{"formula": "Ge₃N₄", "sg": "I4̄3d", "xc": "LDA", "cell volume per atom [A^3/atom]": 11.3}